DFT results

At the DFT (LDA) level, wz-Zn₀.₆₇Mg₀.₃₃O with a cation-site Sr concentration of 8.33% (stress-free, one quasi-random Zn28Mg16Sr4O48 cell, uniform polarization reversal through the layered hexagonal structure) (remark: not checked against measurements) shows an activation barrier for ferroelectric switching of 68.4 meV per formula unit, an energy of the polarization-reversed state with respect to the starting state, for a fixed dopant arrangement of 1.3 meV per formula unit and a half the switched polarization along c of 79.1 μC cm⁻².
At the r2SCAN+rVV10 level, the reaction Si-N + H2O → Si-OH + H-N of one molecule with one Si-N bond in Si-rich hydrogenated amorphous silicon nitride (a-SiN:H, 13 at.% H, Si₅₂N₅₆H₁₆ supercell) (at one 1.75 Å bond picked as typical, with the attacked Si bonded to 1 H and 3 N, and the leaving N to 3 Si at angles of 108° and 125° to the bond) (remark: this method missed its lab check on reaction energies; the glass is a bond-switching model; the attacked bond doesn't fully break) shows a ΔrE relative to the infinitely separated molecule and glass, negative if exoergic of 0.92 eV.